DFT results

CsTa₆Nb₁₂C₉O₆ (P3̄1m) / r2SCAN / formation energy: -1.24 eV atom⁻¹